We ran DFT (PBE) on ordered Ge0.5Si0.5O2 (space group Cc, No. 9) (-0.8% equibiaxial strain in (001)) and found that its volume is 15.9 Å³/atom.